{"compound": "monoclinic Ca₄MgSn₃", "space_group": "C2/c, monoclinic", "system": "neutral interstitial N atom (Nᵢ), supercell size: 32 atoms", "method": "OFR2", "density of states within about 0.4 eV of the Fermi level [states/eV per atom]": 0.569}
{"compound": "hexagonal Ti₅Ge₃", "space_group": "P6₃/mcm, hexagonal", "system": "Pt atom occupying a Ti lattice site (PtTi) (8-fold site), on 1 of 20 sublattice sites", "method": "HSE", "density of states within about 0.4 eV of the Fermi level [states/eV per atom]": 0.453}
{"compound": "inverse Heusler Fe₂CoGe", "system": "Cu atom occupying a Fe lattice site (CuFe) (next to 4 Fe and 4 Ge), 6.25% Cu-doped", "method": "r²SCAN", "density of states within about 0.4 eV of the Fermi level [states/eV per atom]": 0.557, "spin polarisation near the Fermi level [%]": -26.93, "net spin moment of the cell [μB]": 44.78, "largest spin moment on one atom [μB]": 2.851}
{"compound": "HfPdSi", "space_group": "P21/m", "system": "neutral Hf vacancy (next to 5 Hf, 5 Pd and 5 Si), 36-atom cell", "method": "HSE", "density of states within about 0.4 eV of the Fermi level [states/eV per atom]": 0.241}
{"compound": "orthorhombic Ba₂SrRuO₅", "space_group": "Immm, orthorhombic", "method": "r²SCAN", "density of states within about 0.4 eV of the Fermi level [states/eV per atom]": 0.312, "spin polarisation near the Fermi level [%]": -33.56, "largest spin moment on one atom [μB]": 0.758}
{"compound": "LiBa3Nb2O9", "space_group": "P-3m1", "method": "HSE", "density of states within about 0.4 eV of the Fermi level [states/eV per atom]": 0.509}
{"compound": "tetragonal MgHfNi₂", "space_group": "P4/mmm, tetragonal", "method": "optPBE-vdW", "density of states within about 0.4 eV of the Fermi level [states/eV per atom]": 0.708}
{"compound": "hexagonal ScAgGa", "space_group": "P6₃/mmc, hexagonal", "system": "Hf atom occupying a Sc lattice site (HfSc), on 1 of 12 sublattice sites", "method": "r2SCAN+SOC", "density of states within about 0.4 eV of the Fermi level [states/eV per atom]": 0.563}
{"compound": "Heusler Co₂MnGa", "space_group": "Fm3̄m, cubic", "system": "Mo atom occupying a Co lattice site (MoCo), on 1 of 16 sublattice sites", "method": "r2SCAN+rVV10", "remark": "doubtful", "density of states within about 0.4 eV of the Fermi level [states/eV per atom]": 0.798, "spin polarisation near the Fermi level [%]": -0.19, "net spin moment of the cell [μB]": 33.92, "largest spin moment on one atom [μB]": 3.038}
{"compound": "CaAgF4", "space_group": "I4/mcm", "system": "Br substituting for F, 1 in 16", "method": "MS0", "remark": "doubtful: the average over energy may be far from the value at the Fermi level itself, and can even change the other way", "density of states within about 0.4 eV of the Fermi level [states/eV per atom]": 0.417}
{"compound": "tetragonal SrNi₂Si₂N", "space_group": "I4/mmm, tetragonal", "system": "Ca atom occupying a Sr lattice site (CaSr), on 1 of 5 sublattice sites", "method": "r2SCAN+SOC", "density of states within about 0.4 eV of the Fermi level [states/eV per atom]": 0.338}
{"compound": "tetragonal V₅W₁₁", "space_group": "P4/mmm, tetragonal", "system": "neutral W vacancy defect (Va_W) (site 4 of 4), supercell size: 32 atoms", "method": "GGA-PBEsol", "density of states within about 0.4 eV of the Fermi level [states/eV per atom]": 0.672}
{"compound": "orthorhombic PuReB₂", "space_group": "Pnma, orthorhombic", "system": "neutral B vacancy defect (VB), supercell size: 32 atoms", "method": "BEEF-vdW", "density of states within about 0.4 eV of the Fermi level [states/eV per atom]": 1.336, "spin polarisation near the Fermi level [%]": -0.53, "net spin moment of the cell [μB]": 0.293, "largest spin moment on one atom [μB]": 4.577}
{"compound": "orthorhombic ZrAuCu₂Ni₂", "space_group": "Imm2, orthorhombic", "method": "r²SCAN", "remark": "doubtful: the average over energy may be far from the value at the Fermi level itself, and can even change the other way", "density of states within about 0.4 eV of the Fermi level [states/eV per atom]": 0.533}
{"compound": "tetragonal TiAl₃", "space_group": "I4/mmm, tetragonal", "system": "Pt atom occupying an Al lattice site (PtAl) (site 4 of 5), 8.33% Pt-doped", "method": "HISS", "density of states within about 0.4 eV of the Fermi level [states/eV per atom]": 0.351}
{"compound": "tetragonal BaPd₄Bi₂", "space_group": "P4₂/mnm, tetragonal", "system": "Sb atom occupying a Bi lattice site (SbBi), on 1 of 8 sublattice sites", "method": "r2SCAN+SOC", "density of states within about 0.4 eV of the Fermi level [states/eV per atom]": 0.535}
{"compound": "tetragonal NbAu₂", "space_group": "I4/mmm, tetragonal", "system": "Hf atom occupying a Nb lattice site (HfNb), on 1 of 9 sublattice sites", "method": "r²SCAN", "density of states within about 0.4 eV of the Fermi level [states/eV per atom]": 0.618}
{"compound": "Ag4Sn2Se5", "space_group": "P-1", "system": "P substituting for Se (next to 6 Sn), 1 in 15", "method": "N12", "density of states within about 0.4 eV of the Fermi level [states/eV per atom]": 0.488}
{"compound": "cubic Ba₂ScPbO₆", "space_group": "Fm3̄m, cubic", "system": "neutral Sc vacancy defect (VSc), supercell size: 40 atoms", "method": "GGA-PBEsol", "remark": "doubtful: the average over energy may be far from the value at the Fermi level itself, and can even change the other way", "density of states within about 0.4 eV of the Fermi level [states/eV per atom]": 0.907}
{"compound": "tetragonal Sc₂CoAl₄Ge₂", "space_group": "I4/mmm, tetragonal", "method": "r2SCAN+rVV10", "density of states within about 0.4 eV of the Fermi level [states/eV per atom]": 0.277}
{"compound": "tetragonal ordered Ag₂Te₀.₅Se₂.₅", "space_group": "I4/m, tetragonal", "system": "S atom occupying a Se lattice site (SSe) (next to 5 Ag and 1 Te), on 1 of 15 sublattice sites", "method": "r2SCAN+SOC", "density of states within about 0.4 eV of the Fermi level [states/eV per atom]": 0.460}
{"compound": "fcc Au", "system": "substitutional Ca (CaAu), 1.85% Ca-doped", "method": "r²SCAN", "density of states within about 0.4 eV of the Fermi level [states/eV per atom]": 0.277}
{"compound": "cubic Ni₄CuIn", "space_group": "F4̄3m, cubic", "system": "Ag atom occupying a Ni lattice site (AgNi), on 1 of 16 sublattice sites", "method": "HSEsol", "remark": "not the ground state; doubtful", "density of states within about 0.4 eV of the Fermi level [states/eV per atom]": 0.600}
{"compound": "tetragonal AgCu₁₅Al₄", "space_group": "P4/mmm, tetragonal", "system": "Ge atom occupying an Al lattice site (GeAl) (site 2 of 2), 25% Ge-doped", "method": "AM05", "density of states within about 0.4 eV of the Fermi level [states/eV per atom]": 0.294}
{"compound": "tetragonal Fe₃O₄", "space_group": "I4₁/amd, tetragonal", "system": "Bi atom occupying a Fe lattice site (BiFe) (4-fold site), on 1 of 12 sublattice sites", "method": "AM05+U", "density of states within about 0.4 eV of the Fermi level [states/eV per atom]": 0.210, "spin polarisation near the Fermi level [%]": -95.47, "net spin moment of the cell [μB]": 51, "largest spin moment on one atom [μB]": 4.335}
{"compound": "hexagonal LaRhP", "space_group": "P6₃/mmc, hexagonal", "method": "r²SCAN", "density of states within about 0.4 eV of the Fermi level [states/eV per atom]": 0.753}
{"compound": "trigonal Sr₃ScFe₂O₉", "space_group": "P3̄m1, trigonal", "system": "Ba atom occupying a Sr lattice site (BaSr) (site 2 of 2), on 1 of 9 sublattice sites", "method": "GGA-PBEsol", "density of states within about 0.4 eV of the Fermi level [states/eV per atom]": 0.257, "spin polarisation near the Fermi level [%]": -63.69, "net spin moment of the cell [μB]": 15.03, "largest spin moment on one atom [μB]": 1.908}
{"compound": "orthorhombic La₂Pt₃HfGe₄", "space_group": "C222, orthorhombic", "system": "Si atom occupying a Ge lattice site (SiGe) (site 1 of 3), on 1 of 12 sublattice sites", "method": "optB88-vdW", "density of states within about 0.4 eV of the Fermi level [states/eV per atom]": 0.389}
{"compound": "Mn3Si2", "space_group": "R-3m", "method": "SCAN+rVV10", "density of states within about 0.4 eV of the Fermi level [states/eV per atom]": 0.599, "spin polarisation near the Fermi level [%]": -43.04, "largest spin moment on one atom [μB]": 2.675}
{"compound": "trigonal PdAg₅Sn₂", "space_group": "P3m1, trigonal", "system": "neutral Sn vacancy defect (VSn) (next to 3 Ag, 3 Pd and 6 Sn), supercell size: 32 atoms", "method": "HSE", "density of states within about 0.4 eV of the Fermi level [states/eV per atom]": 0.296}
{"compound": "tetragonal Mg₅PbNb₂Ir₈", "space_group": "P4/mmm, tetragonal", "system": "two widely spaced dopants", "method": "r2SCAN+SOC", "remark": "doubtful: the average over energy may be far from the value at the Fermi level itself, and can even change the other way", "density of states within about 0.4 eV of the Fermi level [states/eV per atom]": 0.358}
{"compound": "Co5Ga3Sn2", "space_group": "P21/m", "method": "DFT-LDA", "density of states within about 0.4 eV of the Fermi level [states/eV per atom]": 1.108}